First-principles data

Ni7 Ta2 (C2/m) was studied in LDA, where its R at 589 nm equals 59.48 %, its real refractive index (589 nm) equals 3.461, its imaginary part of the refractive index at 589 nm equals 3.777, its real refractive index (193 nm) equals 1.014 and its imaginary part of the refractive index at 193 nm equals 2.203.